Simulation summary

[r2SCAN] Ga2Hf5N3 (R-3m), (01-12) surface, terminated by Ga over Hf, Hf, N and HfN: outer atoms move out from slab middle (Ga) = -0.32 Å
[r2SCAN with HSE06 band edges] aluminium selenide (Cc), arsenic dopant on a selenium site (As_Se), position 4a, x/a = 0.36, y/b = 0.41, z/c = 0.12 (remark: further charges may be stable): unpaired electrons (charge 0) = 1, unpaired electrons (charge -1) = 0.00
[r2SCAN] titanium monotelluride (P63/mmc), (10-12) surface, terminated by Te over 2 Ti: work function = 3.97 eV
[r2SCAN] barium metatantalate (Pmma), (0 0 1) surface, terminated by half a layer of O over O, from the bulk band edges: ionization potential = 6.96 eV
[HSE06] wurtzite aluminum nitride (P63mc), beryllium-calcium pair (Be_Al–Ca_Al): binding energy (positive if they attract) (Fermi level at mid-gap) = -0.42 eV, binding energy (positive if they attract) (Fermi level at the conduction band's bottom) = -0.42 eV, binding energy (positive if they attract) (between neutral defects) = 0.73 eV
[r2SCAN] MgNb2O4 (Pbcm), (011) surface, ending in Nb over 2 O: work function = 2.80 eV
[r2SCAN with HSE06 band edges] Cu3Sb4Tb3 (I-43d), tin dopant on an antimony site (Sn_Sb), at the chemical potential limit most favorable to the defect (remark: further charges may be stable): formation energy with Fermi level in mid gap = 0.80 eV
[r2SCAN] Ag3PO4 (C2/c), (10-1) surface, ending in half a plane of Ag over O: outer atoms move out from slab middle (Ag) = -0.54 Å